r²SCAN+rVV10 run on Tl9SbTe6 (space group I4, tetragonal), (310) surface plane (remark: perhaps lowered by a distortion) finished: surface energy γ = 0.3 J m⁻²
r2SCAN meta-GGA run on ordered BeSnAs0.5P1.5 (space group C2, monoclinic), (201) surface plane finished: surface energy γ = 1.0 J m⁻²
r2SCAN meta-GGA run on Ba2Pd12Ge7 (space group P-6, hexagonal), (21-31) surface plane finished: surface energy γ = 1.0 J m⁻²
r²SCAN+rVV10 run on YRh2Si (space group P6_3/mmc, hexagonal), (11-24) surface plane finished: surface energy γ = 2.0 J m⁻²